DFT results

When Zr4Si2CN in P-3m1 is calculated with GGA-PBEsol, the C33 is 298.3 GPa, the C44 is 134.2 GPa, the Hill-averaged Poisson ratio is 0.250, the longitudinal wave speed cL in a polycrystal is 7.132 km/s, the vt (polycrystal) is 4.117 km/s and the Debye temperature from elastic wave velocities is 546.4 K.
We ran rVV10 on V₂FeTeSe₅ in Cm, no. 8 and found that its formation enthalpy is -0.37 eV/atom.
When AlCo₇ in Fm3̄m, no. 225 (-0.8% biaxial strain in the (001) plane) is calculated with EAM (force field), the atomic volume is 11.7 Å³ per atom.
We ran PET-OMat-S (machine-learned potential) on LiYbTe2 in Imma and found that its formation enthalpy is -1.23 eV/atom.
When Ga₂Mn₂Si in P3̄m1, no. 164 (spins ferromagnetic) is calculated with GGA-PBEsol, the calculated energy band gap is 0.00 eV.
When GaCoVRu in F4̄3m, no. 216 is calculated with MACE-MPA-0 (machine-learned potential), the lowest zone-centre optic mode frequency (negative when imaginary) is 197.0 cm⁻¹.
When RbN₃ in R3̄m, no. 166 is calculated with MACE-MPA-0 (machine-learned potential), the atomic volume is 23.1 Å³ per atom.
When NiN4H6O4 in C2/m (at 6 GPa) is calculated with r²SCAN+rVV10, the distance from Ni to its farthest first-shell neighbor is 1.872 Å and the relative volume change is -18.73 %.